Simulation summary

Q: What does PET-OMat-S+D3(BJ) (machine-learned potential) give for Ge on the Ga site (site 4 of 4) in ordered GaSe0.5S0.5 (P3m1) (1/16 substitution)?
A: The energy of substitution is 1.3 eV.

Q: What does DFT (PBEsol) give for a (110)-oriented film of WGeSi (~14 Å thick, outermost Ge replaced by Pt)?
A: The density of states at the Fermi level is 0.450 states/eV per atom.

Q: What does RPBE give for the (100) facet of ordered Ge0.5Si0.5O2 (P2_1) (8.8 Å thick film)?
A: The electron affinity (EA) is 5.2 eV.

Q: What does DFT (PBE) give for a neutral Zn interstitial in Cd2Zn3S5 (Cm) (30-atom cell, from the pure elements)?
A: The defect formation energy is 2.2 eV.

Task: estimate the DFT (PBEsol) result for a neutral Ga-on-Al antisite in Ga3AlN4 (P-43m) (32-atom cell, from the pure elements).
Answer: defect formation energy 1.7 eV

Q: What does DFT (PBEsol) give for a neutral As vacancy defect in In2Al2P3As (P1) (biaxially strained by +0.5% in the (001) plane (ordered-cell indices), supercell of 32 atoms)?
A: The net magnetic moment of the simulation cell (spin only) is 1 μ_B and the largest local magnetic moment (spin contribution) is 0.094 μ_B.

Task: estimate the DFT (PBEsol) result for Pd on the Pt site in CoPt2Cu (Pmmm) (12.5% Pd doping).
Answer: electronic density of states near the Fermi level (within about 0.4 eV) 0.950 states/eV per atom, degree of spin polarisation around EF -50.54 %, net magnetic moment of the simulation cell (spin only) 10.59 μ_B and largest local magnetic moment (spin contribution) 1.998 μ_B

Q: What does hybrid DFT (HSE06) give for SrMgHfTiO6 (Pmmm) (remark: doubtful: it includes the strain energy of another functional's geometry)?
A: The alloy formation enthalpy from the P4/mmm parent compounds Sr2HfTiO6 and Mg2HfTiO6 is 2.921 meV per atom.